When the Al-terminated (001) surface of θ-CuAl2 with one first-layer Al atom replaced by Pd (Pd displaced from the lattice site after relaxation) is calculated with RPBE on rescaled rev-vdW-DF2 geometries (remark: the same calculation in rev-vdW-DF2 missed its lab check on pure metals), the substitutional energy of Pd at the Al site (μ_Pd and μ_Al from the pure solids) is -0.87 eV and the segregation energy relative to the equivalent site 4.7 Å below the surface (negative if this site is favored) is -0.06 eV.
When Zn on Ti's site in amorphous Ti38B25N37 (mean over sites) is calculated with DFT (r2SCAN) (remark: not checked against measurements; a learned potential made the glass), the substitution energy relative to bulk Zn and bulk Ti is 3.03 eV.
When substitutional Sn at a site 4.5 Å below the Ti(0001) surface is calculated with RPBE on rescaled rev-vdW-DF2 geometries (remark: the same calculation in rev-vdW-DF2 missed its lab check on pure metals; magnetic, but relaxed without spin), the Sn-for-Ti substitution energy vs. α-Sn(s) and Ti(s) is -0.93 eV.
When substitutional Zr at a site 0.7 Å below the Mo(111) surface is calculated with rev-vdW-DF2 (remark: this method missed its lab check on pure metals), the substitutional energy of Zr at the Mo site (μ_Zr and μ_Mo from the pure solids) is -0.31 eV and the segregation energy relative to the equivalent site 5.2 Å below the surface (negative if this site is favored) is -0.37 eV.
We ran r2SCAN+rVV10 on rescaled rev-vdW-DF2 geometries on substitutional Pd at a site 4.4 Å below the W(110) surface (remark: the same calculation in rev-vdW-DF2 missed its lab check on pure metals) and found that its substitutional energy of Pd at the W site (μ_Pd and μ_W from the pure solids) is 1.40 eV.
We ran r2SCAN+rVV10 on rescaled rev-vdW-DF2 geometries on Sb in place of one N atom 0.8 Å below the N-terminated ε-TaN(10-11) surface (Sb relaxes off the site) (remark: the same calculation in rev-vdW-DF2 missed its lab check on pure metals) and found that its substitutional energy of Sb in place of N, referenced to gaseous SbH3 minus 3/2 H2, with N returned to gaseous NH3 minus 3/2 H2 is -0.44 eV and its segregation energy relative to the equivalent site 4.8 Å below the surface (negative if this site is favored) is -9.35 eV.
When the H_Mo defect 2.4 Å beneath the Si-terminated (110) surface of Mo3Si (H off-centre in the vacancy, vacancy formation energy included) is calculated with rev-vdW-DF2 (remark: this method missed its lab check on pure metals), the H-for-Mo substitution energy vs. ½ H2(g) and bulk Mo is 1.94 eV and the segregation energy relative to the equivalent site 4.1 Å below the surface (negative if this site is favored) is -0.14 eV.
When substitutional Ti on the Zr site in amorphous ZrB2 (mean value over the sites sampled) is calculated with RPBE on r2SCAN geometries (remark: not checked against measurements; a learned potential made the glass), the substitution energy relative to bulk Ti and bulk Zr is 0.07 eV.
We ran BEEF-vdW on rescaled rev-vdW-DF2 geometries on a single Hf-for-Al substitution in the surface plane of RuAl(110) with mixed Al/Ru termination (remark: the same calculation in rev-vdW-DF2 missed its lab check on pure metals) and found that its substitutional energy of Hf at the Al site (μ_Hf and μ_Al from the pure solids) is -0.46 eV and its segregation energy relative to the equivalent site 4.2 Å below the surface (negative if this site is favored) is -0.12 eV.
We ran r2SCAN+rVV10 on rescaled rev-vdW-DF2 geometries on substitutional Nb on the Ni site 4.4 Å below the Ni-terminated δ-Ni2Si(100) surface (indexed with b < a < c) (remark: the same calculation in rev-vdW-DF2 missed its lab check on pure metals; the clean slab may be magnetic) and found that its reaction energy for substituting Nb for Ni, consuming solid Nb and forming ferromagnetic solid Ni is 1.02 eV.
We ran RPBE on rescaled rev-vdW-DF2 geometries on substitutional Ge at the Ti site 3.8 Å below the Si/Ti-terminated Ti5Si3(0001) surface (remark: the same calculation in rev-vdW-DF2 missed its lab check on pure metals) and found that its substitutional energy of Ge at the Ti site (μ_Ge and μ_Ti from the pure solids) is 2.04 eV.
When TiN(100) with Sb in place of one Ti atom 0.2 Å below the surface (Sb displaced from the lattice site after relaxation) is calculated with rev-vdW-DF2 (remark: this method missed its lab check on pure metals), the substitution energy of Sb for Ti (Sb referenced to gas-phase SbH3 minus 3/2 H2, Ti to solid Ti) is 2.86 eV and the segregation energy relative to the equivalent site 4.2 Å below the surface (negative if this site is favored) is -3.88 eV.
When substitutional Re on the Mo site in amorphous Mo2C (mean value over the sites sampled) is calculated with RPBE on r2SCAN geometries (remark: not checked against measurements; a learned potential made the glass), the substitution energy relative to bulk Re and bulk Mo is 0.23 eV.
When Sb in place of one Ni atom 4.0 Å below the ferromagnetic Ni(111) surface is calculated with r2SCAN+rVV10 on rescaled rev-vdW-DF2 geometries (remark: the same calculation in rev-vdW-DF2 missed its lab check on pure metals), the substitution energy of Sb for Ni (Sb referenced to gas-phase SbH3 minus 3/2 H2, Ni to ferromagnetic bulk Ni) is -1.21 eV.
We ran PBEsol on r2SCAN geometries on Nb on Ni's site in amorphous Ni60Nb40 (mean over sites) (remark: not checked against measurements; a learned potential made the glass; only 2 sites gave a value) and found that its substitution energy relative to bulk Nb and bulk Ni is 1.10 eV.
We ran BEEF-vdW on rescaled rev-vdW-DF2 geometries on a single Ag_Si substitution 4.5 Å below the Si-terminated (10-11) surface of hexagonal MoSi2 (remark: the same calculation in rev-vdW-DF2 missed its lab check on pure metals) and found that its substitutional energy of Ag at the Si site (μ_Ag and μ_Si from the pure solids) is 2.74 eV.
We ran RPBE on r2SCAN geometries on substitutional La on the Ta site in amorphous Cu50Ta50 (mean value over the sites sampled) (remark: not checked against measurements; a learned potential made the glass; only 2 sites gave a value) and found that its substitution energy relative to bulk La and bulk Ta is 1.68 eV.
We ran DFT (r2SCAN) on substitutional In on the Zr site in amorphous Cu50Zr50 (mean value over the sites sampled) (remark: not checked against measurements; a learned potential made the glass; only 1 site gave a value) and found that its substitution energy relative to bulk In and bulk Zr is -0.34 eV.
When substitutional H at a site 1.8 Å below the Ir(100) surface (H off-centre in the vacancy, vacancy formation energy included) is calculated with rev-vdW-DF2 (remark: this method missed its lab check on pure metals; the real surface reconstructs, unlike this one; metastable, as the impurity lies lower away from the site), the H-for-Ir substitution energy vs. ½ H2(g) and bulk Ir is 1.91 eV and the segregation energy relative to the equivalent site 3.8 Å below the surface (negative if this site is favored) is -0.22 eV.
When the Pt_Si defect 0.7 Å beneath the Si/Ti-terminated (210) surface of TiSi (axes labelled so that b < c < a) is calculated with rev-vdW-DF2 (remark: this method missed its lab check on pure metals), the substitutional energy of Pt at the Si site (μ_Pt and μ_Si from the pure solids) is 0.14 eV and the segregation energy relative to the equivalent site 5.0 Å below the surface (negative if this site is favored) is -0.33 eV.
We ran BEEF-vdW on rescaled rev-vdW-DF2 geometries on substitutional Pd at a site 0.7 Å below the Ru(10-10) surface (remark: the same calculation in rev-vdW-DF2 missed its lab check on pure metals) and found that its substitutional energy of Pd at the Ru site (μ_Pd and μ_Ru from the pure solids) is 0.08 eV and its segregation energy relative to the equivalent site 4.6 Å below the surface (negative if this site is favored) is -0.44 eV.
We ran RPBE on rescaled rev-vdW-DF2 geometries on H in place of one Al atom in the top plane of the Al-terminated NiAl(100) surface (H sits at the side of the vacancy, whose formation is included) (remark: the same calculation in rev-vdW-DF2 missed its lab check on pure metals; the clean slab may be magnetic; metastable, as the impurity lies lower away from the site) and found that its H-for-Al substitution energy vs. ½ H2(g) and bulk Al is 0.84 eV.
When the Pd_Co defect 0.9 Å beneath the Co/Si-terminated (100) surface of CoSi is calculated with BEEF-vdW on rescaled rev-vdW-DF2 geometries (remark: the same calculation in rev-vdW-DF2 missed its lab check on pure metals; the clean slab may be magnetic), the reaction energy for substituting Pd for Co, consuming solid Pd and forming ferromagnetic solid Co is 0.21 eV.
When substitutional Sb on the Ni site in amorphous Ni50Zr50 (mean value over the sites sampled) is calculated with DFT (r2SCAN) (remark: not checked against measurements; a learned potential made the glass; only 2 sites gave a value), the substitution energy relative to bulk Sb and bulk Ni is -0.26 eV.
We ran BEEF-vdW on rescaled rev-vdW-DF2 geometries on substitutional Ir at a site 3.7 Å below the Cu(110) surface (remark: the same calculation in rev-vdW-DF2 missed its lab check on pure metals) and found that its substitutional energy of Ir at the Cu site (μ_Ir and μ_Cu from the pure solids) is 0.19 eV.
When substitutional Ge on the Hf site in amorphous Hf41Si11N48 (mean value over the sites sampled) is calculated with PBEsol on r2SCAN geometries (remark: not checked against measurements; a learned potential made the glass), the substitution energy relative to bulk Ge and bulk Hf is 3.67 eV.
When the Zn_Zr defect 4.3 Å beneath the Si-terminated (021) surface of ZrSi2 (unit-cell axes c < a < b) is calculated with rev-vdW-DF2 (remark: this method missed its lab check on pure metals; not fully relaxed), the substitutional energy of Zn at the Zr site (μ_Zn and μ_Zr from the pure solids) is 4.37 eV and the segregation energy relative to the equivalent site 4.6 Å below the surface (negative if this site is favored) is 0.36 eV.